* hexagonal intermetallic AuMg3 [P6_3/mmc, hexagonal]: WC electronic density of states near the Fermi level (within about 0.4 eV) 0.324 states/eV per atom
* TiNb2N3 [P21/m], Hf substituting for Ti, 1 in 4: r²SCAN electronic density of states near the Fermi level (within about 0.4 eV) 0.363 states/eV per atom
* orthorhombic tantalum tungsten carbide TaW3C4 [Pmm2, orthorhombic], Se(C) center (next to 2 Ta and 4 W), 1 in 16: PBE electronic density of states near the Fermi level (within about 0.4 eV) 0.249 states/eV per atom
* trigonal SnSi2Ge3 [P3m1, trigonal], Al(Sn) center, 1 in 4: PBEsol electronic density of states near the Fermi level (within about 0.4 eV) 0.115 states/eV per atom
* hexagonal niobium tungsten sulfide NbWS4 [P-6m2, hexagonal], Sc(Nb) center, 1 in 4: vdW-DF-cx (remark: doubtful: the average over energy may be far from the value at the Fermi level itself, and can even change the other way) electronic density of states near the Fermi level (within about 0.4 eV) 0.276 states/eV per atom
* monoclinic hafnium tantalum tin sulfide HfTaSn2S8 [P2/m, monoclinic]: PBE+D3(BJ) electronic density of states near the Fermi level (within about 0.4 eV) 0.181 states/eV per atom
* tetragonal intermetallic TiTaAl6 [P4/mmm, tetragonal], neutral N(i) center, 32-atom cell: r²SCAN electronic density of states near the Fermi level (within about 0.4 eV) 0.268 states/eV per atom
* SnSeTe, sheet: PBEsol electronic density of states near the Fermi level (within about 0.4 eV) 0.303 states/eV per atom
* tetragonal thorium gallium silicide ThGaSi [I-4m2, tetragonal]: r²SCAN electronic density of states near the Fermi level (within about 0.4 eV) 0.603 states/eV per atom
* cubic nickel copper telluride Ni2CuTe4 [Fd-3m, cubic]: LAK electronic density of states near the Fermi level (within about 0.4 eV) 0.582 states/eV per atom
* tetragonal intermetallic Ta2Ga3 [P4/m, tetragonal], Cd(Ga) center (next to 4 Ga and 8 Ta), 1 in 18: PBE electronic density of states near the Fermi level (within about 0.4 eV) 0.447 states/eV per atom
* trigonal TaMoSe3Te [P3m1, trigonal], vanadium at the tantalum position, 1 in 4: vdW-DF2 (remark: doubtful: the cells may differ in a second way, such as a distortion that only some of them made, so their differences needn't come from the stated change) electronic density of states near the Fermi level (within about 0.4 eV) 0.341 states/eV per atom
* Ba2FeTaO6 [P4/mmm]: LDA electronic density of states near the Fermi level (within about 0.4 eV) 0.269 states/eV per atom, spin polarization around the Fermi energy -39.91 %, highest spin moment of any atom 2.728 Bohr magnetons
* trigonal Bi4TeSe [P-3m1, trigonal], Br(Te) center, 25% Br: PBEsol (remark: doubtful) electronic density of states near the Fermi level (within about 0.4 eV) 0.416 states/eV per atom
* orthorhombic iron cobalt zinc oxide Fe2Co3ZnO8 [Imm2, orthorhombic]: RPBE electronic density of states near the Fermi level (within about 0.4 eV) 0.431 states/eV per atom, spin polarization around the Fermi energy -90.42 %, highest spin moment of any atom 2.247 Bohr magnetons
* cubic nickel ruthenium silicide Ni3RuSi8 [Pm-3m, cubic]: PBEsol electronic density of states near the Fermi level (within about 0.4 eV) 0.223 states/eV per atom
* fluorite-type NiSi2: r²SCAN electronic density of states near the Fermi level (within about 0.4 eV) 0.259 states/eV per atom
* orthorhombic intermetallic Ru3Ir5 [Amm2, orthorhombic], Cu(Ru) center (site 1 of 3), 16.7% Cu: PBEsol electronic density of states near the Fermi level (within about 0.4 eV) 0.950 states/eV per atom
* triclinic Hf4AgZnAl4Ga2 [P-1, triclinic]: PW91 electronic density of states near the Fermi level (within about 0.4 eV) 0.539 states/eV per atom
* NbSiC2 [P63mc], neutral C vacancy (4-fold site), 32-atom cell: TPSS electronic density of states near the Fermi level (within about 0.4 eV) 0.335 states/eV per atom
* orthorhombic intermetallic Ag11CuSn4 [Fmm2, orthorhombic], neutral V(Sn) center (site 1 of 2), 32-atom cell: LDA electronic density of states near the Fermi level (within about 0.4 eV) 0.273 states/eV per atom
* rock salt ZrC: RPBE electronic density of states near the Fermi level (within about 0.4 eV) 0.162 states/eV per atom
* hexagonal intermetallic Au3Ag5 [P-6m2, hexagonal]: PBE electronic density of states near the Fermi level (within about 0.4 eV) 0.302 states/eV per atom
* cubic Zr4C3N [Pm-3m, cubic], neutral C(N) center, 32-atom cell: r²SCAN electronic density of states near the Fermi level (within about 0.4 eV) 0.184 states/eV per atom
* rhombohedral Ti3Hf2C2N3 [R3m, rhombohedral], neutral V(N) center (site 3 of 3), 40-atom cell: PBEsol electronic density of states near the Fermi level (within about 0.4 eV) 0.312 states/eV per atom
* orthorhombic intermetallic TaNb2Co8Ni [Pmm2, orthorhombic]: PBE (remark: doubtful) electronic density of states near the Fermi level (within about 0.4 eV) 0.852 states/eV per atom, spin polarization around the Fermi energy -33.25 %
* Hf3ZrN4 [P4/mmm], Ta substituting for Zr, 1 in 4: r²SCAN electronic density of states near the Fermi level (within about 0.4 eV) 0.313 states/eV per atom
* MnNiP [P-62m], As substituting for P (next to 6 Mn and 3 Ni), 1 in 9: PBE electronic density of states near the Fermi level (within about 0.4 eV) 0.657 states/eV per atom, spin polarization around the Fermi energy -43.51 %, total spin magnetic moment of the cell 21.32 Bohr magnetons, highest spin moment of any atom 2.396 Bohr magnetons
* trigonal GeGa2Sb2Te7 [P3m1, trigonal]: r2SCAN+rVV10 electronic density of states near the Fermi level (within about 0.4 eV) 0.297 states/eV per atom
* orthorhombic tantalum titanium silicide TaTi3Si4 [Pmmm, orthorhombic], Sc(Ti) center (site 2 of 3), 1 in 12: PBEsol electronic density of states near the Fermi level (within about 0.4 eV) 0.599 states/eV per atom
* trigonal Si3C [P3m1, trigonal], neutral V(Si) center (site 8 of 9), 36-atom cell: WC electronic density of states near the Fermi level (within about 0.4 eV) 0.169 states/eV per atom
* TaW2MoSe8 [Pmm2], neutral W vacancy (site 1 of 2), 24-atom cell: PBE+D3(BJ) electronic density of states near the Fermi level (within about 0.4 eV) 0.273 states/eV per atom